First-principles data

Task: estimate the r2SCAN on HSE06 geometries result for the V_O-Ti_Hf associate in hafnon (HfO4Si) (charge -2, spin 1, about Cs symmetry, nucleus: O with 1 Si at 1.69 Å and 2 Hf at 2.14 to 2.22 Å, 3.97 Å from the atom with the most spin).
Answer: quadrupole coupling eQVzz/h of ¹⁷O -2.63 MHz and net spin on the atom (in its Voronoi cell) 0.000 electrons

Q: What does DFT-PBEsol give for the band of the O-H stretch of weakly hydrogen-bonded OH bonded to Si (the higher in wavenumber of 2 such; 3 modes per cell) at the reacting site before the step O-HfCl3* + Me2NNH2 → O-HfCl2(NHNMe2)* + HCl (earlier: HfCl4 binds at O-H and loses Cl as HCl) on α-cristobalite SiO2(101) with 4.9 single silanols per nm² (1.6 nm² cell) (remark: not checked against measurements; rough, from few k-points)?
A: The infrared intensity (per cell, summed over both in-plane directions) is 1100 km/mol.

Q: What does r2SCAN-D4/SMD//B3LYP-D4 give for the aqueous-phase reaction between H2O and Ta(O)(OH)2(NHTa(O)(OH)2) producing Ta(O)(OH)2(NH2) and Ta(O)(OH)3 (1 M in pure H2O, no dissociation, no explicit solvent waters) (remark: checked against only a few measurements)?
A: The Gibbs energy of reaction at 25 °C is -49.1 kJ/mol.

Q: What does DD-r2SCAN give for the O_i-Ga_Al associate in alpha-Al2O3 (most stable geometry for each charge state) (remark: not checked against measurements)?
A: The transition level above valence band (+1/0) is 2.27 eV, the pressure coefficient of the transition level's height above the valence band (+1/0) is -11 meV/GPa and the pressure coefficient of the transition level's depth below the conduction band (+1/0) is 62 meV/GPa.

Task: estimate the DFT (LDA) result for ZrO2, polar orthorhombic phase (Pca21) ((101) film, -1% biaxial strain, homogeneous switching via Pbcm with O crossing the cation planes) (remark: not checked against measurements).
Answer: switching barrier 123.0 meV per formula unit and spontaneous polarization (half the charge switched along c) 65.0 μC/cm²

Task: estimate the DFT-r2SCAN result for the Sr_Hf-Si_Hf associate in ferroelectric orthorhombic HfO2 (charge -2, C1 symmetry, local vibrational mode: the 2nd highest of 3) (remark: its lab check passed, but had no case like this).
Answer: isotope shift of the harmonic wavenumber (³⁰Si in place of ²⁸Si at the defect's Si) -7.6 cm-1

Q: What does ωB97M-V/C-PCM//B3LYP-D4 with no outer waters and a literature proton hydration energy give for the aqueous equilibrium [Mg(HSO4)(H2O)5]⁺ ⇌ [Mg(SO4)(H2O)5] + H⁺ (ligand, in any protonation state: sulfate) (remark: the same calculation in ωB97M-V/SMD missed its lab check)?
A: The pKa at 25 °C is -3.7.

Task: estimate the optB88-vdW//rev-vdW-DF2 result for the reaction Ru(EtCp)2(g) + Al(C2H5)3(g) → RuAl(s) + 11/6 EtCpH(g) + 7/2 C2H4(g) + 1/6 CH4(g) (EtCpH: 1-ethylcyclopentadiene) (remark: this method missed its lab check, putting depositions too far uphill).
Answer: electronic reaction energy 1.48 eV, reaction free energy with each gas at 1 bar (200 °C) -1.29 eV, reaction free energy with each gas at 1 bar (300 °C) -1.81 eV and reaction free energy with each gas at 1 bar (400 °C) -2.33 eV

Q: What does RPBE give for Zn grain boundary diffusion along the Σ9 (221)[1-10] symmetric tilt boundary in fcc Rh (remark: the same calculation in r2SCAN missed its lab check)?
A: The migration barrier of the pair of substitutional Zn and a vacancy on Rh sites (along [1-10]) is 1.00 eV, the migration barrier of the pair of substitutional Zn and a vacancy on Rh sites (along [11-4]) is 1.12 eV, the migration barrier of the Zn interstitial or interstitialcy (along [1-10]) is 0.72 eV and the migration barrier of the Zn interstitial or interstitialcy (along [11-4]) is 1.60 eV.

Q: What does ωB97M-V/C-PCM//B3LYP-D4 give for the aqueous cleavage of the Ti-O bond of TiF3-OSi(OH)3 (a cluster model of a silicate of Ti) by HF (3 further explicit waters, etchant at 1 mol/L, a path on which the metal first binds the new group) (remark: this method missed its lab check; the change with temperature is unreliable; the metal has fewer neighbors than in many solids, so may react far more easily than its film; the metal may hold too few waters; ωB97M-V's barriers on metals are below measured ones; forms with a further bridge, which can be much lower, were left out)?
A: The log10 of the Eyring rate per bond in s⁻¹ (80 °C, 1 mol/L of etchant) is 5.8.

Task: estimate the DFT-r2SCAN result for an N dangling bond back-bonded to two Si with H added, near the interface of Si3N4 with the polar faces of GaN (interface 2 between GaN (N face, (000-1)) and amorphous Si3N4, 3.4 Å into the Si3N4) (remark: one site in one model; a lower structure may be missing; not checked against measurements).
Answer: binding energy (positive if bound) relative to interstitial H 1.8 Å into the amorphous Si3N4 (Fermi level at mid-gap of GaN) 0.22 eV and binding energy (positive if bound) relative to interstitial H 1.8 Å into the amorphous Si3N4 (Fermi level at the CBM of GaN) 0.32 eV

Q: What does PBEsol ΔSCF on r2SCAN+rVV10 geometries give for an O atom (in AlClHO; bonded to H and Al; accepting an H bond from O) of the adsorbed product of the step O-AlMeCl* + H2O → O-AlCl(OH)* + CH4 (earlier: AlMe2Cl monomer binds at O-H and loses Me as CH4) on hydroxylated (0001) surface of hexagonal La2O3 with 10.0 OH groups per nm² (surface coverage 0.83 nm⁻²) (remark: its lab check passed, but had no case like this; one of several forms of this termination; the surface is metastable, as it has a lower form; the substrate's O line converged slowly; the product may have lower forms; a little less sure, as it converged slowly)?
A: The core-level O 1s binding-energy shift (relative to the substrate's own line) is 3.27 eV.

Task: estimate the binary-encounter-Bethe (BEB) theory on G0W0 levels//ωB97X-D3(BJ) result for gaseous MoH2F3 (name: trifluorodihydridomolybdenum) (remark: not checked against measurements).
Answer: total electron-impact ionization cross section at 70 eV 8.65 Å², total electron-impact ionization cross section at 100 eV 9.04 Å², total electron-impact ionization cross section at 200 eV 8.02 Å², total electron-impact ionization cross section at 500 eV 5.17 Å² and total electron-impact ionization cross section at 1000 eV 3.26 Å²

Task: estimate the DD-r2SCAN result for V_Se in SeZn (total magnetic moment 1 μB for q = +1 and 0 μB for q = 0) (remark: one charge is never the lowest (negative U)).
Answer: mass-weighted displacement ΔQ between the charge states (+1/0) 12.81 amu^½ Å and largest displacement of an atom between the charge states (+1/0) 0.95 Å

Task: estimate the r2SCAN+rVV10 result for one H2 molecule on free-standing monolayer 1H-MoS2 with a vacancy of one Mo and three of its S neighbours (cut from the upper face) (physisorbed above the sheet, at its energy minimum) (remark: the defect has reconstructed, with an atom moved to another site).
Answer: H-H bond length in the molecule 0.745 Å, largest displacement of an atom of the sheet 0.01 Å and net spin moment 0.00 μB

Q: What does DD-PBE0 on HSE06 geometries give for the H_i-Al_Hf associate in ordered Hf0.5Zr0.5O2 in Pc (polar orthorhombic phase, Hf and Zr in alternate (001) planes, charge -1, spin 1/2, about C1 symmetry, nucleus: Al with 6 O at 1.88 to 2.04 Å, part of the defect, 3.96 Å from the atom with the most spin) (remark: this charge is never the stable one; the isotropic part lacks core polarization)?
A: The isotropic ²⁷Al hyperfine coupling a is 0.23 MHz and the axial ²⁷Al hyperfine coupling b (A∥ = a + 2b) is 0.18 MHz.